r2SCAN run on Ru at the Rh Σ3 (111)[1-10] symmetric tilt GB (fcc), in the boundary plane on an Rh site, 1 solute per 0.75 nm² (remark: this method missed its lab check) finished: solute segregation energy, referenced to a substitutional site in bulk Rh (negative values favour segregation) = -0.03 eV